## TaCoNi2 (Ama2)
r²SCAN results
ρ: 12.44 g/cc
atomization energy per atom: 5.76 eV per atom
electronic density of states at the Fermi level N(E_F): 0.432 per eV per atom

## triclinic Zr2InCsO6 (P-1)
r²SCAN results
calculated E_g: 4.35 eV

## trigonal Bi2Mg2Sr (P-3m1)
r²SCAN+rVV10 results
net spin moment: 0.00 μB per atom

## tetragonal CdNd4S5F4 (P4/nmm)
r²SCAN results
atomic volume: 18.4 Å^3/atom

## tetragonal Ta4AsSe (P4mm)
r²SCAN results
net spin moment: 0.00 μB per atom

## CH2-bridged dimer H-Si(O)(O)-CH2-Si-F (strain = −1%)
Quantum ESPRESSO (PBE, equivalent core) results
Si 2p chemical shift for the right-hand atom: 1.59 eV

## orthorhombic ZnPtCa (Pnma), (100) surface plane
r²SCAN results
surface energy: 1.04 J m-2

## SrScGe (I4/mmm)
PET-OMat, on slabs that it relaxed and DFT didn't results
mean surface energy γ of the equilibrium morphology, with slab geometries optimised by an ML potential alone: 0.46 J m-2
surface area contribution of the main facet family to the equilibrium morphology (slabs optimised with an ML potential alone): 58 %
equilibrium crystal shape (ECS) flatness with MLFF-only slab relaxation: 2.8
elongation of the equilibrium crystal shape from slabs relaxed only with a machine-learning interatomic potential: 1
sphericity of the equilibrium crystal shape (MLIP-only slab relaxation): 0.76

## rhombohedral Ti2CN (R-3m)
r²SCAN results
ρ: 5.16 g/cc
energy above the convex hull of competing phases: 1 meV per atom
atomization energy per atom: 6.94 eV per atom
electronic density of states at the Fermi level N(E_F): 0.33 per eV per atom

## rock-salt LaO (Fm-3m)
r²SCAN+rVV10 results
formation enthalpy: -3.13 eV per atom

## rhombohedral NiCaF6 (R-3)
r²SCAN results
atomic volume: 12.8 Å^3/atom

## Si–Si(O) dimer bearing H2N– (left) and –OH (right) groups and subjected to −0.5% strain
PBE results
ΔE(strain + steric): 0.82 eV per dimer
ionization energy: 4.30 eV

## tetragonal AlZn2LiSe4 (I-4), neutral vacancy on the Al sublattice, Al-rich regime
r²SCAN results
E_form: 5.70 eV

## orthorhombic CoYC2 (Amm2)
r²SCAN results
atomic volume: 11.9 Å^3/atom

## SrBeF4 (P21/c)
r²SCAN results
atomic volume: 12.3 Å^3/atom

## Mo2Au6AlC (Pmm2)
r²SCAN results
ρ: 14.87 g/cc
energy above the convex hull of competing phases: 108 meV per atom
atomization energy per atom: 4.34 eV per atom
electronic density of states at the Fermi level N(E_F): 0.40 per eV per atom

## rhombohedral HfNI (R-3m), (0001) surface plane
HSE06, with the vacuum from r²SCAN+rVV10 results
ionization energy I from DFT-HSE06: 5.55 eV
E_vac − E_CBM (HSE06, most stable face): 3.79 eV

## rhombohedral Hg4Hf6C5 (R-3m), face: (0 1 14)
r²SCAN results
weighted surface energy of the Wulff shape: 0.89 J m-2
relative area of the most exposed facet family in the Wulff construction: 56 %
flatness of the crystal's equilibrium form: 2.93
elongation of the crystal's equilibrium form: 1
formation energy of a 5-nanometer particle: -0.618 eV per atom

## MoRuSi (Pnma)
r²SCAN results
net spin moment: 0.00 μB per atom

## tetragonal RuNiNdAs2 (P4/nmm)
r²SCAN results
formation enthalpy: -0.89 eV per atom

## Σ7(21-30) GB in Ti with co-segregated F and Y
PBE results
grain boundary energy: -0.297 J m-2
ΔE_seg: -1.05 eV per solute
segregation energy for the most loosely bound solute: -0.966 eV
grain boundary excess length: 1.13 angstrom

## monoclinic NaOH (P21)
HSE06 results
calculated smallest direct gap: 5.78 eV

## ZrSiTe (I4/mmm), (001) surface
r²SCAN+rVV10 results
workfunction: 4.89 eV

## rhombohedral LiAsF6 (R-3)
HSE06 results
calculated E_g: 8.41 eV

## orthorhombic CuDyS2 (Pnma), H interstitial
the study of a defect (r²SCAN, against HSE06's band edges) results
defect formation energy at mid-gap under the most favorable growth conditions: 1.63 eV

## GaSb with 10^20.18 zinc dopant atoms per cubic centimetre, synthesized at 700 °C with the anion share set to 0.6
HSE (33% exact exchange) with Kumagai-Oba correction results
acceptor ionisation energy: 0.0106 eV

## orthorhombic PtGe2 (Pnnm), (011) surface plane
r²SCAN results
surface energy: 0.96 J m-2

## Al3InAs2Sb2 on +0%-strained AlGa3Sb4 (cation first)
VASP (LAK) results
remark: positive if it keeps its carrier in the second material
valence band offset: 0.397 eV
conduction band offset (CBO): -0.119 eV

## rhombohedral NbInMg2O6 (R3)
r²SCAN+rVV10 results
atomic volume: 11.2 Å^3/atom

## rhombohedral Ti2PbBaO6 (R3m)
r²SCAN results
atomic volume: 12.8 Å^3/atom

## cubic InPt2Lu (Fm-3m), (111) surface plane
r²SCAN results
surface energy: 1.28 J m-2

## monoclinic Rb3MoO5H (C2)
r²SCAN results
calculated smallest direct gap: 3.55 eV